Calculated properties

* rutile tin dioxide, Sn-site Bi (Bi$_\text{Sn}$), M$_{tot}$ = 0 μ_B at q = +1, M$_{tot}$ = 1 μ_B at q = 0: DD-r2SCAN (remark: such values missed their lab check) Franck–Condon shift d$_{FC}$ in charge state +1, from the geometry of charge state 0 1.06 eV, dimensionless Huang–Rhys coupling constant S for the defect relaxing in charge state +1 from its charge 0 geometry 17, effective vibrational quantum ħΩ at charge +1 along the generalized coordinate Q between charge states +1 and 0 60 meV, effective vibrational quantum ħΩ at charge 0 along the generalized coordinate Q between charge states +1 and 0 56 meV, emission linewidth at 0 K for hole capture by the 0 charge state 0.59 eV
* clean C54-TiSi$_2$(001), surface Ti atom (bonded to 5 Si, and to 2 C of the adsorbate; level with the adsorbate-free surface's top heavy atom) beside intact adsorbed Mo(CO)6, adsorbed at an areal density of 0.64/nm²: PBEsol ΔSCF on r2SCAN+rVV10 geometries (remark: its lab check passed, but had no case like this; the thin slab distorts; the surface is metastable, as it has a lower form; at best metastable, as a reacted form is lower) Ti 2p3/2 relative binding energy (substrate line set to zero) 0.65 eV
* Rh(CH2CHCHCH)Cp adsorbed on Rh(100): rev-vdW-DF2 (remark: an adsorbate's ring lies on the surface, and has nearly left its metal) shortest Rh(adsorbate)–Rh(surface) bond length 2.52 Å, shortest C–Rh bond length between adsorbate and surface 2.06 Å, maximum C-C bond length within the adsorbate 1.48 Å, longest intra-adsorbate Rh-C bond length 2.09 Å
* 4H-SiC(0001), with one OH on each top Si atom, ordered monolayer of the aminosilane C16H21NSi (O-H* + R-SiMe2(NMe2) → O-SiMe2R* + HNMe2, R = biphenyl-4-yl), 2.44 molecules per nm², 1 per cell: rev-vdW-DF2 (remark: this kind of calculation missed its lab check; on the hexagonally stacked one of this polytype's two terraces) ML thickness (top atom of uncoated substrate to top atom of film, leaving out H) 7.3 Å
* reaction HfI4(g) + 2 SiH3N(CH3)2(g) → HfSi2(s) + 2 CH3NCH2(g) + 4 H2(g) + 4 I(g): r2SCAN+rVV10//rev-vdW-DF2 (remark: this method missed its lab check, putting depositions too far uphill) electronic contribution to the reaction energy 10.82 eV, Δ$_r$G at 200 °C, p$_i$ = 1 bar for every gas 6.69 eV, Δ$_r$G at 300 °C, p$_i$ = 1 bar for every gas 5.92 eV, Δ$_r$G at 400 °C, p$_i$ = 1 bar for every gas 5.15 eV
* Si-rich hydrogenated amorphous silicon nitride (a-SiN:H, 13 at.% H, Si$_{52}$N$_{56}$H$_{16}$ supercell), reaction Si-Si + H2 → Si-H + H-Si of one molecule with one Si-Si bond, for cleavage of one 2.6 Å bond chosen for its low TS energy, with attack on Si bound to 2 N and 2 Si, the leaving-group Si joined to 1 N and 3 Si at 109°, 112° and 126° to the cleaved bond: PBE0-D3(BJ) on r2SCAN+rVV10 geometries (remark: the same calculation in r2SCAN+rVV10 missed its lab check on reaction energies; the glass is a bond-switching model) reaction energy relative to the gas-phase molecule and the pristine glass (negative = exothermic) -0.36 eV
* reaction Cu(hfac)2(g) + Al(CH3CH(CH2)CH3)3(g) → CuAl(s) + 2 Hhfac(g) + 1/2 CH3CH(CH3)CH3(g) + 5/2 CH3C(CH2)CH3(g), Hhfac: hexafluoroacetylacetone (enol), hfac: hexafluoroacetylacetonate: rev-vdW-DF2 (remark: this method missed its lab check, putting depositions too far uphill) electronic contribution to the reaction energy -0.12 eV, Δ$_r$G at 200 °C, p$_i$ = 1 bar for every gas -2.67 eV, Δ$_r$G at 300 °C, p$_i$ = 1 bar for every gas -3.16 eV, Δ$_r$G at 400 °C, p$_i$ = 1 bar for every gas -3.64 eV
* C (Fd-3m), W on C's site, charge -1, 1 unpaired electron, no free-carrier scattering, 1e20 defects/cm³: PBEsol (partly with r2SCAN force constants) + T-matrix and Boltzmann transport (remark: the same calculation in r2SCAN missed its lab check on dopants that give free carriers; leaves out scattering by the defect's spin or reorientation; rough, as its electronic state depends on the k-points; rough, as its distortion may be an artifact of one k-point; the force constants are rough; sensitive to a small gap between the defect's levels) average phonon-defect scattering rate at 4 THz due to force-constant changes only 2.6 ns⁻¹, average phonon-defect scattering rate at 6 THz due to force-constant changes only 20 ns⁻¹, average phonon-defect scattering rate at 8 THz due to force-constant changes only 130 ns⁻¹, average phonon-defect scattering rate at 12 THz due to force-constant changes only 210 ns⁻¹, average phonon-defect scattering rate at 16 THz due to force-constant changes only 220 ns⁻¹, average phonon-defect scattering rate at 24 THz due to force-constant changes only 110 ns⁻¹
* bilayer of GaSe-type Ga2SSe (Se-Ga-Ga-S from the bottom) on ZrS2 midway between AbC AbbA and AbC BccB stacking, stacking written from the bottom layer up, anion sites capitalized, lattice mismatch fully accommodated by strain: LDA (remark: not checked against measurements) energy relative to AbC AbbA stacking 25.08 meV per unit cell, van der Waals gap (distance between facing atomic planes) 3.052 Å, potential step ΔV (upper minus lower vacuum) -60.4 mV
* silicon (No. 227), Ti on Si's site at the perfect 60° dislocation, Burgers vector 1/2⟨110⟩, line along ⟨110⟩, glide plane (111), core structure: glide set, with a 5/7 ring and its core atoms paired along the line, one defect per 15.4 Å of line: r²SCAN (remark: this method missed its lab check; the clean dislocation would itself be charged) defect–dislocation binding energy for q = 0, positive for attraction 1.53 eV
* zinc-blende AlP (F-43m), interstitial B, charge +1, no free-carrier scattering, 1e20 defects/cm³: r2SCAN + T-matrix and Boltzmann transport (remark: this method missed its lab check on dopants that give free carriers; the defect's scattering is probably a little low) lattice contribution to thermal conductivity at 300 K including boundary scattering with L$_b$ = 20 nm 10.7 W m-1 K-1, lattice contribution to thermal conductivity at 300 K including boundary scattering with L$_b$ = 100 nm 20.6 W m-1 K-1, lattice contribution to thermal conductivity at 300 K including boundary scattering with L$_b$ = 1000 nm 32.7 W m-1 K-1
* amorphous Ga-Zn mixed oxide with a molar Ga-to-Zn ratio of 5:1, Ga atom (with a share of the trapped electrons; neighbours O at 1.91, 1.92, 2.10 and 2.17 Å; nearest metal Ga at 2.40 Å; 4.66 Å from the defect) at interstitial H (charge -1; as a hydroxyl; nearest metals Ga at 2.3 Å, Ga at 2.4 Å, Ga at 2.4 Å, Zn at 2.7 Å and Ga at 3.1 Å): HSE06 ΔSCF on r2SCAN geometries (remark: not checked against measurements; a learned potential made the glass; metals trap two of the electrons; includes a lasting rearrangement of the glass; without the cell's charged background, about 0.2 eV higher per unit of positive charge) Ga 2p core-level binding energy shift relative to the Ga average in the defect-free film -0.48 eV
* m-hafnium oxide, pair made of O-site S and an O-site vacancy (S$_\text{O}$–V$_\text{O}$), O sites with 3 Hf ligands, mean bond length 2.08 Å, and 3 Hf ligands, mean bond length 2.08 Å, net spin moment 1 μB when the charge is +3 and 0 μB when it is +2, metastable geometry at charge +3: r²SCAN (remark: it has rearranged away from the named sites; one charge is never the lowest (negative U); the host also self-traps holes; such barriers missed their lab check, and real ones can be far lower) E$_b$,p (classical, CC diagram, q = +2 before capture) 0.18 eV
* hydroxylated α-Al$_2$O$_3$(0001) with a bridging OH density of 15.3 nm⁻², band of the bend of OH bonded to Mo (one mode per cell) at the reacting site after the step O-MoCl4* + H2O → O-MoCl3(OH)* + HCl (earlier: MoCl5 binds at O-H and loses Cl as HCl), cell covering 1.4 square nanometres: rev-vdW-DF2 (remark: such values missed their lab check in r2SCAN+rVV10; the product may have lower forms) harmonic wavenumber 871 cm^-1
* O vacancy defect near the interface of an amorphous Al$_2$O$_3$ film with a β-Ga$_2$O$_3$($\bar{2}$01) substrate, β-Ga$_2$O$_3$ side of interface 1, 1.1 Å deep, site bound to 3 Ga atoms: HSE (remark: one site in one model) net spin polarization N↑ − N↓ in charge state 0 0.00 μB, R$_{min}$(Ga-Ga) across the vacancy (charge 0) 2.54 Å
* ceria (No. 225), fluorite structure, (001)[100] shear, other stress components relaxed: r²SCAN τ$_{true}$(γ = 21%) 11.3 GPa, τ$_{true}$(γ = 24.5%) 12.9 GPa
* SnS-type monolayer Pb$_2$SSe with Pb and S in the upper half and Pb and Se in the lower half, polar input structure, geometry optimized: r²SCAN (remark: not checked against measurements) metal-ion effective charge averaged over its polar off-centering 4.3 e
* amorphous In-Zn mixed oxide with a molar In-to-Zn ratio of 2:1, O atom (of a hydroxyl; neighbours In at 2.22 Å (which has 6 O), In at 2.25 Å (6 O), In at 2.37 Å (6 O); H at 0.983 Å; 0.98 Å from the defect) at interstitial H (charge +1; as a hydroxyl; nearest metals In at 2.7 Å, In at 2.8 Å, Zn at 2.8 Å, In at 2.9 Å and In at 3.1 Å): r²SCAN (remark: such values missed their lab check; a learned potential made the glass) ¹⁷O quadrupole coupling constant (C_Q) -5.81 MHz, η (EFG) 0.56
* AlN(10$\bar{1}$0) with NH$_2$ and H coadsorbed one per site on all first-layer Al and N atoms respectively, band of the Hf-N stretch of NH bonded to Al and Hf (one mode per cell) at the reacting site after the step N-H* + N-Hf(NH2)3* → (N)2Hf(NH2)2* + NH3 (earlier: HfCl4 binds at N-H and loses Cl as HCl, then NH3 replaces the grafted group's Cl with NH2, releasing HCl (three times)), cell covering 0.9 square nanometres: GGA-PBEsol (remark: the product may have lower forms) mean bond length ⟨r⟩ of the stretching bonds 2.051 Å
* Si substituting for Ti at the Σ3 (112)[1-10] symmetric tilt grain boundary in rock-salt TiN, one impurity atom per 0.88 nm²: GGA-PBEsol (remark: not checked against measurements) E$_{seg}$ at the most stable segregation site, relative to a substitutional site in bulk TiN (negative if bound) -0.78 eV
* (111) surface of germanium with every outermost atom terminated by a single hydrogen atom, etch step (*Ge)GeHCl2 → *GeCl + GeHCl(g) (GeHCl leaving), computational cell spanning 1.25 nm² in the surface plane: transition-state theory on RPBE//r2SCAN+rVV10 (remark: r2SCAN+rVV10 missed its lab check on barriers; a lower path may exist; the products lie above the transition state; the saddle may be that of another motion; this method's largest rise lies between other states) base-10 logarithm of the rate constant k (s⁻¹) for crossing the activation barrier at 25 °C -2.7, base-10 logarithm of the rate constant k (s⁻¹) for crossing the activation barrier at 250 °C 4.4, base-10 logarithm of the rate constant k (s⁻¹) for crossing the activation barrier at 600 °C 8.2
* C-type yttrium oxide, Y-site vanadium, Y site with O coordination number 6 and average bond distance 2.28 Å, supercell moment 1 μB for charge +1, 2 μB for charge 0: DD-r2SCAN (remark: a real capture probably passes through an excited state; the carrier changes its orbital on the way; such barriers missed their lab check, and real ones can be far lower) Marcus-theory energy barrier to electron capture, initial charge +1 1.32 eV
* substitutional N on an O site with added H near the amorphous HfO$_2$/amorphous In$_2$O$_3$ interface, 0.6 angstroms inside the In$_2$O$_3$ (amorphous) from interface 1: HSE (remark: one site in one model) net spin polarization N↑ − N↓ in charge state 0 0.00 μB
* sinoite (disilicon dinitride oxide), Si-site Co (Co$_\text{Si}$), charge +1, spin 3, about C1 symmetry, nucleus: O with 1 Si at 1.63 Å and 1 Co at 1.74 Å, 1.74 Å from the atom with the most spin: HSE ¹⁷O A-tensor eigenvalue of smallest magnitude -9.53 MHz, oxygen-17 hyperfine interaction tensor eigenvalue with the middle absolute value -14.3 MHz, principal component of A(¹⁷O) with the largest absolute value -23.5 MHz, core contribution to the ¹⁷O Fermi contact term 8.85 MHz
* an N vacancy with added F near the interface of Al2O3 on GaN(0001), 6.2 Å into the GaN from interface 2, the N face, (000-1), of GaN against Al2O3: r²SCAN (remark: one site in one model; not checked against measurements) E$_b$(F) at constant q = +2 (vs. free F atom, E$_b$ > 0 means bound) 6.46 eV, E$_b$(F) at constant q = +1 (vs. free F atom, E$_b$ > 0 means bound) 4.05 eV, E$_b$(F) at constant q = 0 (vs. free F atom, E$_b$ > 0 means bound) 4.55 eV, binding energy of F in the p-type limit (E$_F$ at the GaN VBM, free-atom reference, positive if bound) 6.29 eV, binding energy with respect to free atomic fluorine for a mid-gap Fermi level in GaN (positive means favourable) 5.11 eV, binding energy relative to an isolated F atom with the Fermi level at the conduction band minimum of GaN (positive = bound) 4.55 eV
* solid Co(C9H15O2)3 (C9H15O2 has SMILES CCCCC(C(C)=O)=C(C)[O-]), crystal of discrete molecules packed in P$\bar{1}$, 2 f.u. in the primitive cell: r2SCAN+rVV10//rev-vdW-DF2 (remark: the same calculation in rev-vdW-DF2 missed its lab check on differences between like compounds; melting and decomposition are ignored; a very soft mode may overstate the entropy and pressure) log10 VP (Pa, 200 °C) -1.1, log10 VP (Pa, 250 °C) 1.1
* Ni_6 cluster on a 1T-PtSe$_2$ monolayer, most stable configuration found, no reaction with the surface: HSE06+D3(BJ)//r2SCAN+rVV10 (remark: the same calculation in r2SCAN+rVV10 missed its lab check; a larger cell may hold a lower, longer shape; rests on an intact structure that is metastable against reacting with the surface; the program warned about an electronic state) average adatom–adatom binding energy per atom of the cluster, isolated-adatom reference (positive = attractive) 0.76 eV, cohesive energy per atom of the adsorbed cluster, including its bonding to the surface, vs. free atoms (positive = bound) 2.39 eV, fragmentation energy into adsorbed clusters of 4 and 2 atoms 1.64 eV
* zinc blende cadmium telluride (No. 216), pair made of a Te-site vacancy and H in an interstitial position (V$_\text{Te}$–H$_\text{i}$), charge +1, atom: Cd with 1 H at 1.95 Å and 3 Te at 2.84 to 2.96 Å, 1.9 Å from the defect: r2SCAN ΔSCF (remark: such values missed their lab check, which had only other elements) Cd 3d BE shift vs. pristine crystal 0.40 eV, initial-state term of ΔE$_B$(Cd 3d) (defective minus perfect crystal) 0.37 eV, final-state term of the Cd 3d CLS (referenced to the defect-free bulk) 0.03 eV
* O-modified Ru(10$\bar{1}$0) (2.2 O nm⁻² added to the bare surface), recoil ejection of O from the surface, topmost O, bonded to 3 Ru atoms of the slab, initial velocity along the outward normal, 0.92 nm² supercell, T = 0 K: r2SCAN molecular dynamics (remark: this method missed its lab check on differences between elements' cohesive energies; from the kinematics of one elastic head-on hit from behind, so not a sputtering threshold) He ion energy at which the maximum energy transfer equals the threshold recoil energy 9.61 eV, Ne ion energy at which the maximum energy transfer equals the threshold recoil energy 6.23 eV, Ar ion energy at which the maximum energy transfer equals the threshold recoil energy 7.53 eV, Kr ion energy at which the maximum energy transfer equals the threshold recoil energy 11.4 eV, Xe ion energy at which the maximum energy transfer equals the threshold recoil energy 15.9 eV, critical electron-beam energy for recoil ejection 43.0 keV
* BaF2(111), reaction BaCl* + F* + HCl(g) → BaCl2* + HF(g) at a top Ba atom (originally bonded to 7 F), 1.48 nm² cell: r2SCAN+rVV10 (remark: not checked against measurements) energy change on ligand uptake -0.19 eV
* bilayer of GaSe-type Ga2SeTe (Se-Ga-Ga-Te from the bottom) on SnSe2 midway between AbC AbbA and AbC BccB stacking, stacking written from the bottom layer up, anion sites capitalized, lattice mismatch fully accommodated by strain: rev-vdW-DF2 (remark: not checked against measurements; rough, as the gap is nearly or fully closed; sensitive to the choice of valence shells) energy relative to AbC AbbA stacking 25.93 meV per unit cell, van der Waals gap (distance between facing atomic planes) 3.186 Å
* reactant complex of the gas-phase abstraction Ru(chd)(CO)3 + Br → Ru(cyclo[CH2CHCHCHCHCH])(CO)3 + HBr, doublet; chd: 1,3-cyclohexadiene: ωB97X-D3(BJ) (ωB97X-V for some structures) ΔS(298 K, 1 bar) relative to separated reactants -93.4 J/(mol K)